| crystal | space group | case | method | remark | highest atom-resolved magnetic moment [Bohr magnetons] | lowest site magnetic moment (largest moment taken as positive) [Bohr magnetons] | summed site magnetic moments Σm_i per 33-atom cell [Bohr magnetons] |
|---|---|---|---|---|---|---|---|
| cobalt monosilicide | P213 | suspended (100)-oriented film, 1.75 nm in thickness,, thickness 32 atomic layers, each face terminated by Co and Si and cut 0.87 Å above the subsurface Co/Si layer, ordered N adatoms on the top face only, areal density 5.2 nm⁻² | RPBE on rescaled r²SCAN geometries | functionals differ widely on its moments | 0.48 | -0.14 | 0.87 |